Calculations on ZrSn<sub>2</sub>O<sub>6</sub> (P-31m, No. 162) with r2SCAN+rVV10 yield a formation energy of -2.47 eV atom⁻¹.
With GGA-PBEsol, we obtain for BiPtS (P2<sub>1</sub>3, No. 198) a ξ<sub>clean</sub> of 196 nm, a λ⟨ω²⟩ of 195 meV², a superconducting gap variation over the Fermi surface of 43 %, a London magnetic penetration depth of the defect-free crystal of 81 nm and a logarithmic average phonon frequency ω<sub>log</sub> of 12.5 meV.
Calculations on In<sub>3</sub>AsSe<sub>3</sub> (Amm2, No. 38) (gap: HSE06, wavelength: 589, thickness: 500) with r2SCAN with independent particles and HSE06's gap, where absorption reaches 1 per μm yield an absorption onset (α = 1 μm⁻¹) of 1.62 eV.
With HSE, we obtain for KNaCl<sub>2</sub> (P4/mmm, No. 123) a theoretical E<sub>g</sub> (direct) of 6.19 eV.
Calculations on LiZn<sub>2</sub>Cl<sub>5</sub> (P2<sub>1</sub>, No. 4) with r2SCAN+rVV10 yield a V/N of 23.3 Å³ per atom.
Calculations on Cs2NaAsBr6 (Fm-3m) with r2SCAN+rVV10 yield a theoretical electronic band gap of 2.72 eV.
With r²SCAN, we obtain for Pt4Sn3Sb2Se3 (R3) a ρ of 10.38 g cm⁻³ and a crystal binding energy relative to isolated atoms of 4.36 eV atom⁻¹.
Calculations on YAuZn (Pnma, No. 62) with GGA-PBEsol yield a ρ of 9.86 g cm⁻³ and a DOS(E<sub>F</sub>) of 0.62 per eV per atom.
With r²SCAN, we obtain for Sm<sub>2</sub>CuCoO<sub>6</sub> (R-3, No. 148) a formation energy of -2.40 eV atom⁻¹.
With r2SCAN+rVV10, we obtain for LiLaPo<sub>2</sub> (P3m1, No. 156) a formation energy of -1.30 eV atom⁻¹.
With Boltzmann equation in PET-MAD, on a structure that the potential relaxed and DFT didn't, we obtain for NaCo2AuO4 (P-3m1) (temperature: 300) a direction-averaged lattice thermal conductivity at 300 K from the phonon BTE with a machine-learning interatomic potential of 43.99 W m⁻¹ K⁻¹, a lattice thermal conductivity (LTC) along the highest-LTC direction, MLFF-based BTE, 300 K of 61.96 W m⁻¹ K⁻¹, a LTC in the most thermally resistive direction at 300 K from the phonon Boltzmann equation with MLIP force constants of 8.04 W m⁻¹ K⁻¹, a κ<sub>ph</sub> anisotropy ratio (max/min, 300 K, MLFF + BTE) of 7.71, an average lattice thermal conductivity without isotope scattering at 300 K from the Boltzmann transport equation with a machine-learned interatomic potential of 44.02 W m⁻¹ K⁻¹ and a phonon ⟨Γ/ω⟩ at 300 K (MLIP, BTE) of 0.6 %.
With rev-vdW-DF2, we obtain for Bi2TeF4 (R3m) a formation energy of -1.88 eV atom⁻¹.
With r²SCAN, we obtain for LiBaN (P4<sub>2</sub>/mmc, No. 131) a V/N of 20.6 Å³ per atom.
With GGA-PBEsol, we obtain for Li2ScCu2As2 (R-3m) a formation energy of -0.64 eV atom⁻¹.
Calculations on NiGeSi2P4 (I-42m) with r²SCAN yield a ρ of 3.63 g cm⁻³ and a crystal binding energy relative to isolated atoms of 4.17 eV atom⁻¹.
With r²SCAN, we obtain for HgMoO<sub>4</sub> (C2/c, No. 15) a ρ of 7.24 g cm⁻³, a decomposition energy (negative if stable) of -63 meV/atom and a crystal binding energy relative to isolated atoms of 4.49 eV atom⁻¹.
Calculations on BiHg2BeF7 (P-1) with HSE (remark: without LO-TO splitting) yield a highest optical phonon frequency at Γ of 826 cm^-1.
Calculations on PtHfSe2S2 (R-3m) with Boltzmann equation in r2SCAN+D4 yield an average κ<sub>L</sub> at 300 K (BTE, r2SCAN) of 25.98 W m⁻¹ K⁻¹.
Calculations on La<sub>3</sub>AcTe<sub>2</sub> (I4mm, No. 107) with r2SCAN+rVV10 yield a ρ of 7.55 g cm⁻³, a decomposition energy (negative if stable) of 41 meV/atom, a crystal binding energy relative to isolated atoms of 4.78 eV atom⁻¹ and a DOS(E<sub>F</sub>) of 0.90 per eV per atom.
With r2SCAN+rVV10, we obtain for InBr (Cmcm, No. 63) a conduction-band density of states effective mass of 0.40 m₀, a lightest principal electron mass of 0.15 m₀, a heaviest principal electron mass of 0.39 m₀, a vertical energy gap from the conduction band edge to the next band up of 1.48 eV, a m*<sub>DOS</sub>,h of 0.57 m₀ and a smallest principal effective mass of holes of 0.16 m₀.
Calculations on BaTl<sub>2</sub>Sb (P4/mmm, No. 123) (wavelength: 532, thickness: 10) with GGA-PBEsol yield a metric chroma (C*) of 1, a solar absorptance α<sub>s</sub> (flat surface) of 32 %, a visible light transmittance of a film 10 nm thick of 25 %, a hyperbolic bandwidth of 0.00 eV and a ΔR between polarizations at 532 nm of 2 points.
With r2SCAN+rVV10, we obtain for NaW3Se9 (P1) a signed spin polarisation of the current (majority +, minority −) of 0.0 %, an rms electron velocity at the Fermi level of 6.25 10⁵ m/s, a minimum plasma frequency over all directions of 0.24 eV, a resistivity–MFP product of 102.7 10⁻¹⁶ Ω m², a ρ × λ (best axis) of 35.4 10⁻¹⁶ Ω m² and a highest plasma frequency ω<sub>p</sub> in any direction of 2.95 eV.
With HSE06 (with r2SCAN's spin-orbit coupling added), we obtain for HfZrO<sub>2</sub>Se<sub>2</sub> (R3, No. 146) (gap: HSE06, wavelength: 589, thickness: 500) a theoretical band gap including spin-orbit coupling of 2.94 eV and a theoretical difference between the minimum direct and fundamental band gaps including spin–orbit coupling of 0.11 eV.
With PBEsol, harmonic, we obtain for Ti2SnAs (P-6m2) (element: Sn) a minimum PBEsol ω<sub>opt</sub> at Γ (< 0 if imaginary) of 94 cm^-1, a GGA-PBEsol frequency of the top Gamma-point phonon excluding the LO shift of 330 cm^-1, a PBEsol frequency of the softest cell-doubling mode (negative values denote imaginary modes) of 67 cm^-1, a PBEsol frequency of the most unstable phonon mode (negative, or 0 if no mode is unstable) of 0 cm^-1, a maximum phonon frequency (PBEsol) of 330 cm^-1 and an average phonon wavenumber in GGA-PBEsol of 185 cm^-1.